First-principles data

C16H12Cd3N2O16 (P-1) by r²SCAN+rVV10 -> volume 10.0 Å³/atom
orthorhombic CsLaSe<sub>3</sub>Zn (Cmcm, no. 63) by r²SCAN+rVV10 -> volume 32.2 Å³/atom
cubic AlAsV<sub>6</sub> (Pm-3, no. 200) by r2SCAN meta-GGA -> volume 13.4 Å³/atom
VPd6Pt2 (Fmmm) by r2SCAN meta-GGA -> volume 14.7 Å³/atom
tetragonal BiGa<sub>2</sub>Sb (I-42d, no. 122) by r²SCAN+rVV10 -> volume 29.9 Å³/atom
orthorhombic ordered Hf<sub>0.5</sub>Zr<sub>0.5</sub>CoH<sub>3</sub> (Amm2, no. 38) by r2SCAN meta-GGA -> volume 7.8 Å³/atom
cubic InMgRhTi (F-43m, no. 216) by r2SCAN meta-GGA -> volume 16.6 Å³/atom
tetragonal MgNi<sub>14</sub>V (P4/mmm, no. 123) by r2SCAN meta-GGA -> volume 10.9 Å³/atom
RhBi4 (Ia-3d) by r²SCAN+rVV10 -> volume 28.2 Å³/atom
monoclinic S<sub>6</sub>SbTl<sub>5</sub> (C2/m, no. 12) by r²SCAN+rVV10 -> volume 25.0 Å³/atom
orthorhombic C<sub>15</sub>H<sub>14</sub>N<sub>2</sub> (Fdd2, no. 43) by r²SCAN+rVV10 -> volume 8.8 Å³/atom
monoclinic AcAl<sub>3</sub>CaO<sub>7</sub> (P2<sub>1</sub>, no. 4) by r2SCAN meta-GGA -> volume 13.5 Å³/atom
tetragonal AlOs<sub>2</sub>V<sub>2</sub> (I4/mmm, no. 139) by r2SCAN meta-GGA -> volume 13.4 Å³/atom
tetragonal NiPt<sub>9</sub>Zn<sub>2</sub> (P4/mmm, no. 123) by r2SCAN meta-GGA -> volume 14.6 Å³/atom
FePtO4 (I41md) by r²SCAN+U -> volume 10.7 Å³/atom
cubic GaIrNiZn (F-43m, no. 216) by r2SCAN meta-GGA -> volume 12.9 Å³/atom
Rb3YbF6 (P21/c) by r2SCAN meta-GGA -> volume 20.5 Å³/atom
tetragonal FeGaNbNi (I-4m2, no. 119) by r2SCAN meta-GGA -> volume 13.3 Å³/atom
monoclinic Se<sub>3</sub>V (P2<sub>1</sub>/m, no. 11) by r²SCAN+rVV10 -> volume 20.2 Å³/atom
hexagonal Pt<sub>2</sub>SrZn<sub>3</sub> (P6/mmm, no. 191) by r2SCAN meta-GGA -> volume 18.4 Å³/atom
RbCdPO4 (P21/m) by r2SCAN meta-GGA -> volume 15.7 Å³/atom
tetragonal Ir<sub>5</sub>La<sub>8</sub>Pd (I-4, no. 82) by r2SCAN meta-GGA -> volume 26.3 Å³/atom
tetragonal AgAuCaPd (I-4m2, no. 119) by r2SCAN meta-GGA -> volume 18.7 Å³/atom
rhombohedral Pt<sub>9</sub>Sr<sub>2</sub>Y (R-3m, no. 166) by r2SCAN meta-GGA -> volume 18.9 Å³/atom